Compound  System  Method  Remark  Result
otherwise Cl-saturated Si(001)(2×1)  reaction BH3(g) → BH2* + H* (dissociative adsorption) at the two atoms of one dimer (bare Si and bare Si), 2.36 nm² surface cell  RPBE//r2SCAN+rVV10  r2SCAN+rVV10 missed its lab check on barriers; a higher saddle may lie on the way; the saddle covers only a later part of the step  activation barrier relative to the start of the reaction pathway 0.04 eV; TS energy vs. separated reactants -1.66 eV; reverse barrier 0.06 eV
bare Ru(0001)  reaction Ru(chd)(CO)3 → C9H7O3Ru* + H* (by C-H scission; Ru(chd)(CO)3 = tricarbonyl(1,3-cyclohexadiene)ruthenium) at a full inhibitor layer of acetylacetone (enol) (bound by Hacac → C5H7O2* + ½ H2; 2.5 per nm²), less one molecule per cell,, 1.57 nm² cell  optB88-vdW//r2SCAN+rVV10  not checked against measurements  apparent activation energy relative to the separated reactants -1.34 eV; activation energy E$_{a}$ referenced to the adsorbed state 1.14 eV; change in transition-state energy due to the inhibitor (inhibited − uninhibited, most favorable site on each) 0.80 eV; ΔE$_{rxn}$ (separated reactants → adsorbed products) -2.04 eV